wurtzite SZn, temperature: 300 by Boltzmann equation in PBEsol => average lattice thermal conductivity at 300 K from the Boltzmann transport equation (PBEsol) 38.98 W/(m·K), lattice thermal conductivity along the least conductive direction at 300 K (BTE, PBEsol) 37.82 W/(m·K), lattice thermal conductivity anisotropy κ_max/κ_min at 300 K (PBEsol, BTE) 1.09, average fractional linewidth Γ/ω at T = 300 K from the phonon BTE with PBEsol force constants 1.64 %, relative contribution of phonon coherences to the lattice thermal conductivity at 300 K (BTE, PBEsol) 0.18 % [observed: SZn (phase not stated): thermal conductivity = 27 W/(m K) (grade SZn(m))]
Cs2PbGe (space group I-42d), temperature: 300 by Boltzmann equation in PBEsol => average lattice thermal conductivity at 300 K from the Boltzmann transport equation (PBEsol) 0.20 W/(m·K), lattice thermal conductivity along the least conductive direction at 300 K (BTE, PBEsol) 0.19 W/(m·K), lattice thermal conductivity anisotropy κ_max/κ_min at 300 K (PBEsol, BTE) 1.08, average fractional linewidth Γ/ω at T = 300 K from the phonon BTE with PBEsol force constants 6.71 %, relative contribution of phonon coherences to the lattice thermal conductivity at 300 K (BTE, PBEsol) 51.91 %
CuS3TmZn (space group R3m), temperature: 300 by Boltzmann equation in PBEsol => average lattice thermal conductivity at 300 K from the Boltzmann transport equation (PBEsol) 8.54 W/(m·K), lattice thermal conductivity along the least conductive direction at 300 K (BTE, PBEsol) 6.55 W/(m·K), lattice thermal conductivity anisotropy κ_max/κ_min at 300 K (PBEsol, BTE) 1.46, average fractional linewidth Γ/ω at T = 300 K from the phonon BTE with PBEsol force constants 1.94 %, relative contribution of phonon coherences to the lattice thermal conductivity at 300 K (BTE, PBEsol) 1.69 %
Al4GaN5 (space group R3m), temperature: 300, grain: 20 by Boltzmann equation in PBEsol => average lattice thermal conductivity at 300 K from the Boltzmann transport equation (PBEsol) 130.05 W/(m·K), lattice thermal conductivity along the least conductive direction at 300 K (BTE, PBEsol) 65.25 W/(m·K), lattice thermal conductivity anisotropy κ_max/κ_min at 300 K (PBEsol, BTE) 2.49, average fractional linewidth Γ/ω at T = 300 K from the phonon BTE with PBEsol force constants 0.23 %, relative contribution of phonon coherences to the lattice thermal conductivity at 300 K (BTE, PBEsol) 0.32 %, κl,avg (300 K, grain size 20 nm, BTE/PBEsol) 20.73 W/(m·K)
CdSbAs (space group Pna21), temperature: 300 by Boltzmann equation in PBEsol => average lattice thermal conductivity at 300 K from the Boltzmann transport equation (PBEsol) 2.76 W/(m·K), lattice thermal conductivity along the least conductive direction at 300 K (BTE, PBEsol) 2.60 W/(m·K), lattice thermal conductivity anisotropy κ_max/κ_min at 300 K (PBEsol, BTE) 1.13, average fractional linewidth Γ/ω at T = 300 K from the phonon BTE with PBEsol force constants 1.90 %, relative contribution of phonon coherences to the lattice thermal conductivity at 300 K (BTE, PBEsol) 2.23 %